Computed values

We ran HSE06 on r2SCAN geometries on an O atom (of a hydroxyl; neighbours Zn at 2.09 Å (which has 4 O), Zn at 2.11 Å (4 O), In at 2.26 Å (6 O); H at 0.975 Å; 0.98 Å from the defect) at interstitial H (charge +1; as a hydroxyl; nearest metals Zn at 2.4 Å, In at 2.5 Å, Zn at 2.6 Å, Ga at 3.3 Å and Ga at 3.7 Å) in reduced-density amorphous InGaZnO4 (ρ = 4.75 g cm⁻³) (remark: such values missed their lab check; a learned potential made the glass) and found that its nuclear quadrupole coupling constant C_Q of ¹⁷O is -5.21 MHz and its asymmetry parameter of the nuclear quadrupole interaction is 0.45.